According to DFT (r2SCAN), the P$_{\mathrm{Zn}}$ defect in ZnInGaO$_{4}$ (space group R3m, No. 160) has a nearest-neighbor P-O distance (charge state +3) of 1.55 Å and a magnitude of the P displacement from its lattice site for defect charge +3 of 0.18 Å.
According to DFT (r2SCAN), an O atom (neighbours Ga at 1.85 Å (which has 4 O), Zn at 1.98 Å (4 O), Zn at 2.05 Å (3 O), Zn at 2.13 Å (3 O); 3.21 Å from the defect) at an O vacancy (charge +1; the missing O was bonded to 1 Ga and 3 Zn; nearest metals Zn at 2.0 Å, Zn at 2.1 Å, Zn at 2.3 Å, Zn at 3.0 Å and Ga at 3.0 Å) in amorphous Ga-Zn oxide (Ga:Zn = 1:2) (remark: a learned potential made the glass; this form is never the stable one in HSE06) has a N$_{s}$↑ − N$_{s}$↓ in the atom's PAW sphere of 0.005 electrons and a l = 1 projected spin population in the atom's PAW augmentation sphere of 0.059 electrons.
At the HSE06+rVV10 on r2SCAN+rVV10 geometries level, single In atom on free-standing monolayer 1H-MoS$_{2}$ with a single Mo vacancy (landing site, 80 atoms in the sheet supercell) shows an absolute HOMO level on the vacuum scale, atom side of -5.78 eV and an absolute LUMO level on the vacuum scale, atom side of -5.05 eV.
At the r2SCAN+rVV10 level, wurtzite AlN with 6.25% Zn on the cation sublattice compensated by V_N on 2.08% of N sites (stress-free, Al$_{45}$Zn$_{3}$N$_{47}$ SQS supercell, one configuration) (remark: this method missed its lab check) shows a kt² of 7.6 %.
According to ωB97M-V//ωB97X-D3(BJ), the gas-phase dissociative electron attachment e⁻ + Ni(NMe2)2 → Ni(NMe2)⁻ + NMe2 (remark: not checked against measurements; a ground state's spin is unsure) has a 0 K thermochemical limit for the reaction of 2.02 eV.
At the RPBE//rev-vdW-DF2 level, CHCHCHCH* → CHCHCH* + CH* on Al-terminated θ-CuAl$_{2}$(001) (remark: not checked against measurements) shows an energy of reaction with all species adsorbed separately of -0.67 eV.
At the hybrid DFT (HSE06) level, the Ag$_{\mathrm{Hf}}$ defect in ordered Hf$_{0.5}$Zr$_{0.5}$O$_{2}$ (space group Pc, No. 7) (ordered phase of the alloy, minimum-energy defect configuration at each q) (remark: the supercell may bias an open shell's anisotropy; not checked against measurements) shows a thermodynamic transition level ε(-1/-2) relative to the valence band maximum at a hydrostatic volumetric strain of -1.5% of 1.897 eV, a thermodynamic transition level ε(-1/-2) relative to the valence band maximum at a hydrostatic volumetric strain of +1.5% of 1.695 eV, a defect level E(-1/-2) − E$_{v}$, (001) biaxial strain of -2% of 2.012 eV, a defect level E(-1/-2) − E$_{v}$, (001) biaxial strain of +2% of 1.586 eV, a (-1/-2) charge transition level above the VBM at -1% strain under uniaxial stress along [100] of 1.793 eV and a (-1/-2) charge transition level above the VBM at +1% strain under uniaxial stress along [100] of 1.788 eV.
At the LAK on r2SCAN geometries level, a Zn atom (bonded to 4 O; 3.80 Å from the defect) at an O vacancy (charge 0; the missing O was bonded to 2 Ga and 2 Zn; nearest metals Zn at 1.7 Å, Ga at 1.8 Å, Ga at 1.8 Å, Zn at 2.6 Å and Zn at 3.1 Å) in amorphous GaZnO_x (Ga/Zn = 1/1) (remark: such values missed their lab check; a learned potential made the glass) shows a C_Q(⁶⁷Zn) of -18.0 MHz.
According to hybrid DFT (HSE06), the H$_{\mathrm{i}}$ defect in zinc blende GaAs (space group F$\bar{4}$3m, No. 216) (charge 0, spin 1/2, about C3v symmetry, nucleus: Ga with 4 As at 2.44 to 2.46 Å, 5.86 Å from the atom with the most spin, mean of 3 alike) (remark: this charge is never the stable one; the isotropic part lacks core polarization) has a principal value of A(⁶⁹Ga) closest to zero of 88.1 MHz, a middle principal value of A(⁶⁹Ga) by magnitude of 88.4 MHz and a ⁶⁹Ga principal hyperfine coupling constant (largest in magnitude) of 97.1 MHz.
According to r2SCAN+rVV10, the reaction C3H8ClSi* + H2O → SiMe3Cl + OH* at a full inhibitor layer of chlorotrimethylsilane (bound by SiMe3Cl → SiC3H8Cl* + ½ H2; 1.9 per nm²) on clean Ru(0001) surface (supercell area of 1.57 nm²) (remark: this method missed its lab check on layers' densities and losses; some of the layer's molecules broke further as it was packed; the reference surface relaxed to a lower form; the surface rearranged as it relaxed) has a ΔE, separated reactants → adsorbed products of -0.12 eV, a ΔE$_{rxn}$ (separated reactants → separated products) of 0.23 eV, a ΔE, separated reactants → separated products, annealed surface of -0.04 eV and a desorption energy E$_{des}$ of the gas-phase product of 0.35 eV.
According to DFT (PBEsol), the bcc Mo(110) / Si-terminated fluorite CoSi2(111) junction (bottom-to-top order, 12:7 surface-cell match, maximum strain 1.7%, 24° twist between close-packed rows of successive crystals) (remark: the same calculation in r2SCAN missed its lab check; an idealized interface) has an interfacial work of adhesion, CoSi$_{2}$ overlayer on Mo of 3.92 J m-2.
At the one-shot HSE06 on r2SCAN+rVV10 orbitals and geometries level, an isolated slab with 8 metal-atom layers built from bulk ferroelectric Pca21 HfO$_{2}$ in the (011) orientation (polar axis [001], HCl-covered surfaces (3 HCl/37 Å² each)) (remark: not checked against measurements; includes the effect of the field from its faces' net charge; it may have no barrier to the lower form; only metastable) shows a slab energy in excess of the bulk crystal and free HCl at 0 K, divided by the total area of both surfaces of 0.116 J m-2 and an energy with respect to the bulk monoclinic (P21/c) phase and isolated HCl at 0 K of 105.5 meV per cation.
According to r2SCAN+rVV10, polar orthorhombic (Pca21) ZrO2 with Ti on 6.25% of the cation sites ((001) film at -2% biaxial strain, one quasi-random Zr30Ti2O64 cell, uniform polarization reversal with the polar and spacer layers swapping roles) has a transition-state cell volume normalised by the number of cation sites of 32.74 Å^3 and a computed band gap (at the transition state) of 3.51 eV.
According to PW6B95-D3(BJ)//ωB97X-D3(BJ), the gas-phase addition WOF4 + HI → W(OH)F4I (remark: not checked against measurements) has an enthalpy change from reactants to products at 298 K of 11.0 kJ/mol.
According to rev-vdW-DF2, a single In adatom on monolayer h-BN (unreacted with the surface) (remark: the same calculation in r2SCAN+rVV10 missed its lab check) has a binding energy relative to the free atom (positive = bound) of 0.29 eV.
At the rev-vdW-DF2//r2SCAN+rVV10 level, initially bare NiAl(110), after adsorbing 13.0 S per nm² (0.92 nm² cell) (remark: a rebuilt layer, which a real surface needn't reach; r2SCAN+rVV10 missed its lab check on level shifts) shows a work function of 5.44 eV and a Φ(modified) − Φ(unmodified) of 0.55 eV.
According to HSE06 ΔSCF on r2SCAN+rVV10 geometries, a surface O atom (bonded to Si, and to Hf of the adsorbate; 0.3 Å below the adsorbate-free surface's top heavy atom) beside the adsorbed product of the step O-Hf(C5H5)(NMe2)2* + MeOH → O-Hf(C5H5)(NMe2)(OMe)* + HNMe2 (earlier: HfCp(NMe2)3 binds at O-H and loses NMe2 as HNMe2) on (101) surface of α-cristobalite SiO$_{2}$ with a single-silanol density of 4.9 nm⁻² (θ = 0.61 nm⁻²) (remark: its lab check passed, but had no case like this; the product may have lower forms) has a BE(O 1s) relative to E$_{vac}$ of the surface prior to adsorption (single-line experimental calibration) of 536.52 eV and an E$_{B}$(O 1s) − E$_{B}$(substrate O 1s) of -1.43 eV.
At the r2SCAN-D4//ωB97X-D3(BJ) level, the gas-phase electron-impact dissociative ionization VO(OH)$_{3}$ + e⁻ → OH⁺ + VO(OH)$_{2}$ + 2e⁻ (remark: not checked against measurements) shows a 0 K thermochemical limit for the reaction of 17.30 eV.
According to transition-state theory on r2SCAN+rVV10, the reaction Si(nPr)Cl3 → Si(nPr)Cl2* + Cl* (Si(nPr)Cl3 = trichloro(propyl)silane) on clean Cu(111) surface (10 Pa gas pressure, 0.88 nm² cell) (remark: this method missed its lab check on sticking probabilities; the product can fall back, so it assumes a further step that takes 1 s) has a base-10 logarithm of the per-site net rate in s⁻¹ at 150 °C, assuming no competing reactions of -2.6, a base-10 logarithm of the per-site net rate in s⁻¹ at 250 °C, assuming no competing reactions of -2.2, a base-10 logarithm of the per-site net rate in s⁻¹ at 350 °C, assuming no competing reactions of -2.0 and a base-10 logarithm of the per-site net rate in s⁻¹ at 450 °C, assuming no competing reactions of -2.4.
At the r2SCAN-D4//PBE0-D3(BJ) level, the gas-phase reaction SiCl3(acac) → SiCl2(acac) + Cl (acac: acetylacetonato) shows a bond dissociation energy at 298 K (as an enthalpy) of 275.7 kJ/mol.
At the transition-state theory on r2SCAN+rVV10 (no better than guessing on published processes) level, the initial uptake of bis(2,4-dimethylpentadienyl)ruthenium with no inhibitor on amorphous MoO3 with 4.1 OH per nm² (a model of molybdenum's native oxide) versus amorphous SiO2 with 4.1 OH per nm² (precursor at 10 Pa) (remark: this method missed its lab check on sticking probabilities; first steps on ideal surfaces, not a film's selectivity; one patch of a glass that a learned potential made; the slab has a lower form; this approach missed its lab check on selectivity; uptake on SiO2 is rough; uptake on oxidised Mo is rough) shows a log10 of the uptake rate ratio, surface-oxidized Mo versus SiO$_{2}$, 250 °C of -1.8 and a log10 of the uptake rate ratio, surface-oxidized Mo versus SiO$_{2}$, 350 °C of -2.2.
At the r2SCAN+rVV10 level, Si$_{2}$H$_{6}$ on wurtzite-type ZnO(10$\bar{1}$0) bearing 3.0 singly coordinated OH, 3.0 bridging OH and 3.0 molecular H$_{2}$O per nm² (molecularly adsorbed at 0.75 per nm²) shows a distortion energy of the surface on adsorption of 0.01 eV, a ΔE$_{def}$ of the adsorbate of 0.05 eV, an adsorbate-surface interaction energy relative to the deformed fragments of -0.55 eV and a nonlocal dispersion contribution to the adsorption energy of -0.28 eV.
At the RPBE//rev-vdW-DF2 level, an adlayer of IrCp on Ir(211) (A = 1.82 nm²) (remark: not checked against measurements) shows a mean formation energy per adsorbate at 0.5 per nm², against Ir(s), CH$_{4}$(g) and H$_{2}$(g) of 5.20 eV, a mean formation energy per adsorbate at 1.1 per nm², against Ir(s), CH$_{4}$(g) and H$_{2}$(g) of 5.28 eV, a mean formation energy per adsorbate at 1.6 per nm², against Ir(s), CH$_{4}$(g) and H$_{2}$(g) of 5.40 eV, a mean formation energy per adsorbate at 2.2 per nm², against Ir(s), CH$_{4}$(g) and H$_{2}$(g) of 5.61 eV, a mean formation energy per adsorbate at 2.7 per nm², against Ir(s), CH$_{4}$(g) and H$_{2}$(g) of 5.76 eV and a mean formation energy per adsorbate at 3.3 per nm², against Ir(s), CH$_{4}$(g) and H$_{2}$(g) of 6.02 eV.
According to hybrid DFT (HSE06), interstitial In (In$_{\mathrm{i}}$) diffusion in monoclinic ZrO$_{2}$ (space group P2$_{1}$/c, No. 14) (path: the lowest for long-range travel within one plane, charge +3) (remark: a rival form or path lies close; not checked against measurements) has a lowest eigenvalue of the saddle-point elastic dipole tensor relative to the orientation-averaged ground state (positive for lattice expansion) of 5.4 eV, an intermediate principal component of the activation elastic dipole, saddle point minus orientation-averaged ground state (positive if it expands the crystal) of 12.8 eV and a maximum eigenvalue of the elastic dipole difference P$_{saddle}$ − ⟨P$_{gs}$⟩, with ⟨ ⟩ the average over orientations (positive = expansive) of 18.7 eV.
According to ωB97M-V/SMD//B3LYP-D4, the second transition state in the aqueous cleavage of the Si-O bond of Si(CH3)(OH)2-OSiH3 (a cluster model of a low-k organosilicate) by NH3 (3 further explicit waters, etchant at 1 mol/L, associative path; at this point: Si-O breaks) has a WBI(Si–O_leaving) of 0.12, an IAO partial charge of the central Si of 1.80 e and an IAO charge on the leaving O of -1.04 e.
At the transition-state theory on rev-vdW-DF2//r2SCAN+rVV10 level, MoOF4 adsorbed on native oxide of molybdenum, modeled as amorphous MoO$_{3}$ with 4.1 OH per nm² (supercell area of 1.46 nm²) (remark: not checked against measurements; one patch of a glass that a learned potential made) shows an Arrhenius desorption activation energy of the intact molecule at 250 °C of 0.73 eV, a common logarithm of k$_{des}$ in s⁻¹ for the molecularly adsorbed species leaving intact at 150 °C of 8.2, a common logarithm of k$_{des}$ in s⁻¹ for the molecularly adsorbed species leaving intact at 250 °C of 9.9, a common logarithm of k$_{des}$ in s⁻¹ for the molecularly adsorbed species leaving intact at 350 °C of 11.0 and a common logarithm of k$_{des}$ in s⁻¹ for the molecularly adsorbed species leaving intact at 450 °C of 11.8.
According to rev-vdW-DF2 on r2SCAN+rVV10 geometries, single Nb atom on freestanding 1H-WS$_{2}$ monolayer with an S divacancy formed by removing the top and bottom S atoms of one column (remark: not checked against measurements) has an activation energy for penetration of the sheet from the site where it lands of 4.15 eV.
At the ωB97X-D3(BJ) level, gaseous SeHPh⁺ (doublet, cation of: hydrido(phenyl)selenium) shows a zero point energy (ZPE) of 2.712 eV.
At the HSE06 on r2SCAN+rVV10 geometries level, wurtzite-type Al$_{0.75}$Sc$_{0.25}$N with boron substituted on 8.33% of the cation sites ((0001) film biaxially strained by -1%, one Al$_{32}$Sc$_{12}$B$_{4}$N$_{48}$ SQS, P reversal in 48 f.u., lowest path found, path unconstrained) shows a computed band gap (at the transition state) of 3.93 eV.
At the RPBE on rescaled rev-vdW-DF2 geometries level, Sb in place of one Rh atom 2.2 Å below the stepped Rh(211) surface (remark: the same calculation in rev-vdW-DF2 missed its lab check on pure metals) shows a reaction energy of Sb-for-Rh substitution by SbH$_{3}$ gas, with 3/2 H$_{2}$(g) and solid Rh as by-products of -1.58 eV and a segregation energy relative to the equivalent site 4.5 Å below the surface (negative if this site is favored) of -0.38 eV.
According to B2GP-PLYP-D3(BJ)//ωB97X-D3(BJ), the ionizing collision of an electron with a free HfI molecule yielding Hf + I⁺ + 2e (remark: not checked against measurements; includes a large, rough spin-orbit shift; spin-contaminated; an atom's spin-orbit lowering may be too small) has a 0 K thermochemical limit for the reaction of 13.83 eV.
According to ωB97X-D3(BJ), gaseous IrF3Cl⁻ (triplet, anion of: chlorotrifluoroiridium) has a zero point energy (ZPE) of 0.193 eV, a min. harmonic vib. freq. of 145 cm⁻¹ and a highest ν$_{harm}$ of 642 cm⁻¹.